monoclinic NaAgAlBS4 (C2) | LDA (remark: doubtful: it includes the strain energy of another functional's geometry) | ΔE_mix vs. I-4 Ag2AlBS4 and I-4 Na2AlBS4: 41.43 meV atom⁻¹